DFT results

1. Ba4 Ge3 O10 (space group I4/mmm), using the Ba4Sn3O10 cell parameters: DFT-LDA density of states within about 0.4 eV of the Fermi level 0.293 states/eV per atom
2. As1 In3 Sb2 (space group Imm2): DFT (PBEsol) formation energy -0.1 eV per atom